Compound & Space group & System & expt. & Functional & Remark & Magnetization M [μB per atom] \\
\hline
CrFeSi2 & P21 & - & - & PBEsol & - & 0.16 \\
WCo3 & Pm-3m & (111) surface, 8.3 Å film & - & PBE & - & 0.34 \\
MnCrAs2 & - & thin film exposing the (010) face, thickness ≈ 12 Å, indices referred to the ordered cell & - & r²SCAN & - & 1.32 \\
RuCaBaO4 & I4mm & - & - & r²SCAN & - & 0.29 \\
VTi2HfO8 & Cm & - & - & WC & - & 0.08 \\
TaCrN2 & Cm & (010)-oriented surface, film 6.2 angstroms in thickness & - & r²SCAN & not the ground state & 0.53 \\
Mn3Ge & Pm-3m & (111)-oriented surface, film 8.3 angstroms in thickness & - & PBE & - & 1.46 \\
CoTiGe & P-62m & - & - & PBEsol & - & 0.04 \\
NiPtCo & - & thin film exposing the (001) face, approximately 13 Å in thickness, {0001}-oriented in the parent hexagonal frame, gold in place of the outermost platinum & - & PW91 & - & 0.89 \\
NiFe3Si2 & Amm2 & - & - & PBEsol & - & 0.80 \\
FeCoNi2 & P4mm & (110) surface, 6.9 Å film & - & LDA & - & 1.39 \\
L10 PtFe & - & (101)-oriented surface, film 8.7 angstroms in thickness & - & PBE & - & 1.68 \\
Ni2Rh3Ru & C2/m & - & - & PBEsol & - & 0.10 \\
MnFePtNi & P4mm & (110) surface, 9.5 Å film & - & PBEsol & - & 1.92 \\
CuCo & P-3m1 & (10-10)-oriented surface, film 6.5 angstroms in thickness & - & PBE & - & 0.85 \\
NiCo & R-3m & - & NiCo (Fm-3m): saturation moment per atom 1.2 μB (extrapolated to 0 K and infinite field, magnetic induction) & PBEsol & - & 1.11 \\
PdCo2 & Immm & (100)-oriented surface, film 5.2 angstroms in thickness & - & PBEsol & - & 1.37 \\
CdCl2-type NiI2 & R-3m & 2D slab, 2-layer slab & - & PBEsol & not the ground state & 0.67 \\
ordered CoNiAl0.5In1.5 & I4mm & - & - & revPBE & - & 0.18 \\
FeNi & R-3m & (10-10)-oriented surface, film 4.4 angstroms in thickness & - & PBE & - & 1.78 \\
TiAu3 & I4/mmm & - & - & revPBE & - & 0.01 \\
TaTiO4 & P21/c & - & - & r²SCAN+D3(BJ)-ATM & - & 0.17 \\
CuNi & Pm-3m & (110)-oriented surface, film 8.0 angstroms in thickness & - & PBE & - & 0.16 \\
Al2Fe3Si3 & P-1 & (100)-oriented surface, film 8.4 angstroms in thickness & - & BLYP & - & 0.18 \\
Fe2CoPd & P4/mmm & (110) surface, 7.8 Å film & - & LDA & - & 1.93 \\
CrCo2Si & Fm-3m & (110)-oriented surface, film 4.0 angstroms in thickness & - & BLYP & - & 0.63 \\
Au & - & thin film exposing the (001) face, ca. 10 Å thick, outermost gold exchanged for iron & - & LDA & - & 1.26 \\
CoFe2Mn & P4mm & - & - & PBE & - & 1.98 \\
CuSO4 & Cmcm & - & - & PBE+U & - & 0.17 \\
beta-Co & - & - & saturation moment per atom 1.7 μB (fcc, approximate value) & WC & - & 1.58 \\
LaCoSi & P4/nmm & - & - & r²SCAN & - & 0.13 \\
MnP & - & (100) film, about 8 Å thick & - & PBE & - & 0.88 \\